First-principles data

HSE06 predicts that a neutral Zr vacancy (13-fold site) in Zr3S (space group P1) (32-atom cell) has a density of states within about 0.4 eV of the Fermi energy of 0.602 states/eV per atom. PBEsol predicts that a (001)-cut slab of GaInZn (thickness ≈ 12 Å, indices referred to the ordered cell, Pb substituted for the outermost Ga) has an average distance from each atom to its closest neighbor of 2.685 Å, a thickness t measured between outermost atomic centres of 11.61 Å and a first-neighbor distance from a substitutional site to the film's host atoms of 2.842 Å. r2SCAN predicts that the (001) surface of Sr2VN3 (space group C2/c) (12.2 Å film) has a surface energy of 1.04 J/m^2. MACE-MPA-0 (machine-learned potential) gives Pt_Si in Fe5B2Si (space group I4/mcm) (1-in-4 replacement) a substitution energy of 2.40 eV. HSE06 gives P_As in a sheet of Ni5AsTe2 (1-in-4 replacement) a computed ε(lowest unoccupied) − ε(highest occupied) of 0.000 eV. MACE-MPA-0 (machine-learned potential) predicts that Nb2LaKO6 (space group I-42m) has an average volume per atom of 13.3 Å3/atom. DD-r²SCANH gives Co_Ir in IrTe6Br3 (space group R-3c) (1-in-4 replacement) a computed largest gap near E_F of 1.725 eV and a computed ε(lowest unoccupied) − ε(highest occupied) of 1.725 eV. MACE-MPA-0 (machine-learned potential) predicts that LaCu2Zn4 (space group I4/mmm) has an isotropic shear modulus μ (Hill approximation) of 32.30 GPa, an isotropic Young's modulus in the Voigt–Reuss–Hill (VRH) scheme of 85.00 GPa, a C11 of 114.7 GPa, a C12 of 64.04 GPa, a C13 of 42.21 GPa and a C33 of 168.7 GPa. HSE03 predicts that a sheet of ZnMoF6 (space group C2/m) (1 layer) has a maximum spin magnetic moment on a single atom of 1.745 Bohr magnetons. HSE06 predicts that the (11-20) facet of V2SiN2S2 (space group P-6m2) (6.0 Å thin film) (remark: doubtful) has an IP of 6.05 eV. SCAN gives Pd_Al in β1-AlCu3 (doped with 25% palladium) a density of states within about 0.4 eV of the Fermi energy of 0.298 states/eV per atom. r²SCAN+SOC predicts that Sr2Rh5Sb4 (space group Fmmm) has a density of states within about 0.4 eV of the Fermi energy of 0.522 states/eV per atom.